At the r2SCAN level, NiMn10N8 (C2/m) shows a mean Bader atomic volume of nickel of 11.0 Å3, a mean Bader atomic volume of manganese of 9.8 Å3 and a mean Bader atomic volume of nitrogen of 10.2 Å3.
According to r2SCAN+rVV10, rubidium calcium tribromide (Pnma) has an average QTAIM charge of Rb of 0.86 e, an average QTAIM charge of Ca of 1.56 e and an average QTAIM charge of Br of -0.81 e.
At the r2SCAN level, Zn8Ga2Al (C2/m) shows an unscreened plasma frequency of 7.93 eV, a Fermi-surface rms average of v_F of 12.4 ×10⁵ m/s, a resistivity–mean free path product (ρλ) of 10.3 ×10⁻¹⁶ Ω m², a ħω_p,min of 6.51 eV, a largest intraband plasma frequency of 9.00 eV and an electrical resistivity times electron mean free path (ρ·λ) for transport along the best axis of 8.39 ×10⁻¹⁶ Ω m².
According to r2SCAN+rVV10 shifted to the HSE06 gap, C2H8AgAsF6N2 (Pnma) has a refractive index along the a axis at 589 nm of 1.54, a n_b(589 nm) of 1.56 and a refractive index for 589 nm light polarised parallel to the c-axis of 1.55.
At the r2SCAN level, CuZn (Pnma) shows a density of states at the Fermi level of 0.28 per eV per atom.
According to r2SCAN, CaMgZnGa2 (I-4m2) has a Ga-site V_zz of -2.31 ×10²¹ V/m², a η of the EFG at Ga of 0.94, a magnitude of C_Q(Ga) of 9.56 MHz and a Ga NQR frequency ν_NQR (highest line) of 5.44 MHz.
At the r2SCAN+rVV10 level, C15H8Cl5NO (P-1) shows an electron effective mass m_e* at 2° to [110] of 2.9 m0 and an electron effective mass m_e* at 6° to [1−10] of 7.1 m0.
According to r2SCAN+U+rVV10 shifted to the HSE06 gap, Ni(SO4)2 (C2/m) has a photon energy at which the direct absorption coefficient reaches 10 μm⁻¹ of 1.93 eV and a photovoltaic efficiency limit of a 0.5 μm film from direct optical transitions of 22.7 %.